At the DFT (PBEsol) level, the (10-10) surface of CuIn6Sb2 (P-62m) (20.4 Å film) shows a work function of 4.21 eV.
According to HSE06+D3(BJ), monoclinic Ta2ReS5Se (Cm, #8) (remark: doubtful: it includes the strain energy of another functional's geometry) has an energy of formation of -1.12 eV per atom.
At the MACE-MPA-0 (machine-learned potential) level, a neutral Al-on-In antisite (site 1 of 3) in In3Al5PAs7 (R3m) (48-atom cell, from the pure elements) shows a defect formation energy of -0.70 eV.
At the r²SCAN-L level, monoclinic Ga19Pb2N9P12 (Cm, #8) (intermediate defect pair) (remark: doubtful: it includes the strain energy of another functional's geometry) shows an interaction energy of the pair (negative for attraction) of -0.323 eV.
At the DFT (r2SCAN) level, a Cd_Pd center in hexagonal MgPd3Au3 (P6_3/m, #176) (1 in every 12 substituted) shows a density of states within about 0.4 eV of the Fermi level of 0.319 states/eV per atom.
According to DFT (PBEsol), a (100)-oriented surface of tetragonal MgZrAg (P4/nmm, #129) (11.5 Å slab) has a surface energy of 1.44 J/m².
At the r²SCAN+SOC level, the (100) surface of Pd7GaAs2 (I4/mmm) (7.9 Å film) shows a work function of 4.61 eV.
At the PET-OMat-S (machine-learned potential) level, a (11-20)-oriented surface of rhombohedral CoPtGe4 (R-3m, #166) (6.1 Å slab) shows a surface energy of 0.90 J/m².